Simulation summary

1. Zn3Si2As6H4 (I-42d): r²SCANh formation energy per atom -0.2 eV atom⁻¹
2. LiSr2AgB2S6 (P2_1/c): DFT (r2SCAN) density 3.19 g cm⁻³, energy above the lowest-energy combination of other phases 30 meV atom⁻¹, E_coh per atom 4.42 eV atom⁻¹
3. lithium phosphide (Fm-3m): r²SCAN+rVV10 calculated band gap 1.9 eV
4. ScTaMn3Co (P2_13): DFT (r2SCAN) formation energy per atom -0.1 eV atom⁻¹
5. Ru2HfGa (210) surface (Fm-3m): DFT (r2SCAN) surface energy per unit area 2.3 J/m²
6. MoRe3O8 (P2): DFT (r2SCAN) formation energy per atom -1.8 eV atom⁻¹
7. TaVNiB2 (011) surface (Imm2), NM calculation: DFT (r2SCAN) surface energy per unit area 3.4 J/m²
8. TaWSi4 (P4/nmm), (111) surface: DFT (r2SCAN) surface energy per unit area 2.5 J/m²